Calculated properties

When the V_Al⁰ defect in orthorhombic LaTi₂AlO₆ (space group Pmc2₁) (40-atom cell, from the pure elements) is calculated with HSE06 (remark: doubtful: it includes the strain energy of another functional's geometry), the E_form is -1.75 eV. When the Mo_Cr defect in monoclinic CrAuSe₄ (space group P2/m) (1 in 4) is calculated with r2SCAN+rVV10 (remark: doubtful: it includes the strain energy of another functional's geometry), the substitutional energy is 1.11 eV. We ran HSE06 on a (010)-oriented surface of monoclinic CrPtNi₃ (space group C2/m) (5.4 Å film) and found that its density of states within about 0.2 eV of the Fermi energy is 0.672 states/eV per atom. We ran PBEsol on Pt substituting for Ir (4-fold site) in Mg2Ir5AlB2 (space group P4/mbm) (1 in 20) and found that its density of states within about 0.4 eV of the Fermi energy is 0.283 states/eV per atom. We ran rVV10 on a neutral Pd-on-Se antisite (site 1 of 3) in PdNb2Se6 (space group C2/m) (45-atom cell, from the pure elements) and found that its E_form is 1.83 eV. We ran HSE06 on a (110)-oriented slab of Sc₂HfGa (about 9 Å thick (on the ordered crystal's own axes), with Al for the outermost Ga) and found that its density of states within about 0.2 eV of the Fermi energy is 0.843 states/eV per atom. We ran HISS+SOC on Sr2RhAuN (space group P4/mmm) and found that its V/N is 21.9 Å³/atom. When monoclinic Co₂PdNi₃ (space group C2/m) is calculated with PBEsol, the density of states within about 0.2 eV of the Fermi energy is 1.138 states/eV per atom, the spin polarization near the Fermi level is -74.08 %, the Hill-averaged shear modulus GH is 101.2 GPa, the polycrystalline Young's modulus (Hill) is 264.0 GPa, the max. atomic spin moment ms is 1.746 μB and the polycrystalline Poisson's ratio ν (Hill average) is 0.304. We ran HSEsol on a (110)-oriented surface of monoclinic ZnGa₄Al₅ (space group P2/m) (4.1 Å film) (remark: doubtful) and found that its WF is 4.22 eV. When Sc substituting for V (6-fold site) in HfNbV2O8 (space group Cm) (1 in 6) is calculated with HSE06, the net magnetic moment of the simulation cell (spin only) is 7 μB and the max. atomic spin moment ms is 1.413 μB. We ran r²SCAN on the (001) surface of Hf2IrPd (space group Cmcm) (8.6 Å film) and found that its surface energy γ is 1.92 J m-2. When the Si_Co defect in cubic Laves phase NbCo₂ (1 in 16) is calculated with PET-OMat-S (machine-learned potential), the substitutional energy is -1.68 eV. When Zn2Ge2Sb3P (space group C2) is calculated with r²SCAN, the V/N is 26.1 Å³/atom. When the V_P⁰ defect in orthorhombic Zr₄PN₂ (space group Cmcm) (28-atom cell, from the pure elements) is calculated with r²SCAN, the E_form is 3.34 eV. When a (10-10)-oriented surface of trigonal Rb₂KRhCl₆ (space group P-3m1) (12.1 Å film) is calculated with r2SCAN+rVV10+SOC, the IP is 5.45 eV. When tetragonal Nb₄ZnSi (space group P4/mcc) is calculated with r²SCAN, the a is 6.226 Å and the c lattice constant is 5.105 Å. We ran r²SCAN on the As_O defect (site 1 of 3) in orthorhombic Ta₂O₅ (space group Pmmn) (2.5% As) and found that its theoretical width of the largest electronic gap close to EF is 1.136 eV and its theoretical energy separation between the highest filled and lowest empty states is 1.136 eV. In experiments on Ta2O5 (phase not stated), the band gap is 4.0 eV (n-type). We ran HSE06 on a neutral Ca vacancy in CaAuAl (space group Pnma) (24-atom cell) and found that its density of states within about 0.4 eV of the Fermi energy is 0.355 states/eV per atom. We ran PBEsol+DMFT on the Be_Fe defect in L12 Fe₃Ge (1 in 24) and found that its largest long-lived d-shell local moment in the paramagnetic state is 1.811 μB and its largest instantaneous d-electron local moment is 2.339 μB. When triclinic Mo₄S₆TeSe (space group P1) is calculated with PET-OMat-S+D3(BJ) (machine-learned potential), the Hill-averaged shear modulus GH is 36.07 GPa, the polycrystalline Young's modulus (Hill) is 88.76 GPa, the highest phonon frequency at q = 0 for the cell used in the calculation is 440.7 cm^-1, the enthalpy of mixing ΔH_mix from the Cm end members Mo₂S₃Te and Mo₂S₃Se is -0.563 meV atom⁻¹ and the polycrystalline Poisson's ratio ν (Hill average) is 0.230. We ran PBEsol+D3(BJ) on the Naᵢ⁰ defect in cubic Cs₂NaAsBr₆ (space group Fm-3m) (30-atom cell, from the pure elements) (remark: doubtful: it includes the strain energy of another functional's geometry) and found that its E_form is -0.69 eV. We ran MS0 on the Fe_Ge defect in beta-Ge₃N₄ (space group P6₃/m) (1 in 18) (remark: doubtful: it includes the strain energy of another functional's geometry) and found that its substitutional energy is 2.34 eV. When MgCuAs (space group P3m1) is calculated with PBEsol (remark: without LO-TO splitting), the maximum zone-center phonon frequency (no LO-TO splitting) is 327 cm^-1. We ran HSE06+D3(BJ) on tetragonal Bi₇SbO₄S₈ (space group I4mm) (remark: doubtful: it includes the strain energy of another functional's geometry) and found that its enthalpy of mixing ΔH_mix from the P4/nmm end members Bi₂OS₂ and Sb₂OS₂ is -2.823 meV atom⁻¹. We ran vdW-DF3-opt1 on Ti substituting for Hf in CaHfCu4Al2 (space group P-6m2) (1 in 4) and found that its density of states within about 0.4 eV of the Fermi energy is 0.460 states/eV per atom. We ran TM on a (001)-oriented surface of orthorhombic RbAu₂PSe₄ (space group I222) (13.1 Å film) and found that its IP is 5.32 eV. When a 2D form of CrPS₃Te is calculated with MGGAC, the IP is 6.47 eV. We ran optB86b-vdW on a neutral S vacancy (next to 1 Hf and 2 Re) in HfRe3S4Te4 (space group R3m) (24-atom cell) and found that its density of states within about 0.4 eV of the Fermi energy is 0.539 states/eV per atom. When the (100) surface of RbIO2F2 (space group Pca21) (12.7 Å film) is calculated with r²SCAN, the IP is 6.50 eV. When Co3Si (space group Cmcm) is calculated with r²SCAN, the magnetic moment is 0.82 μB/atom. We ran PBEsol on tetragonal Cs₂US₄ (space group I4/mmm) and found that its a is 5.162 Å and its c lattice constant is 17.09 Å. We ran HSE06 on the Ta_Bi defect in anti-ThCr2Si2-type La₂BiO₂ (1 in 5) and found that its substitutional energy is 5.27 eV.